DFT results

DFT-PBE run on ordered Ga₀.₇₅Al₀.₂₅As [#115], +2% biaxial strain in the (001) plane, other dimensions held finished: computed band gap = 0.19 eV [expt.: Ga0.75Al0.25As (alloy, F-43m): band gap = 1.81 eV (film, 300 K, direct, reflectivity)]
PBE+D3(BJ) run on WVS3Se [P3m1], +2% uniaxial strain along [11-20] finished: computed band gap = 0.00 eV
HSEsol run on Al2NP [P3m1], at 10 GPa finished: computed band gap = 0.22 eV
DFT-r2SCAN run on Hf₂GeTiO₈ [#21], on the lattice of Hf2ZrTiO8 finished: computed band gap = 3.08 eV
DFT (LDA) run on copper sulfide CuS [#131] finished: computed band gap = 0.00 eV
HSE06@PBE run on magnesium cadmium telluride MgCd₂Te₃ [#156], +1% biaxial strain in the (0001) plane finished: computed band gap = 1.82 eV
revTPSS run on ordered Hf₀.₇₅Zr₀.₂₅O₂ [#111] finished: computed band gap = 4.47 eV
B3LYP run on lanthanum scandium aluminum oxide La₂ScAlO₆ [#225] finished: computed band gap = 5.06 eV
SCAN run on zinc cobalt phosphide ZnCo₆P₄ [#187] finished: computed band gap = 0.00 eV
DFT-PBEsol run on rutile SnO₂, started as Imma finished: computed band gap = 0.92 eV [expt.: band gap = 3.6 eV (n-type)]
DFT-r2SCAN run on Al₃PAs₂ [#44] finished: computed band gap = 1.79 eV
DFT-HSE06 run on Ga₂NI [#187] finished: computed band gap = 0.00 eV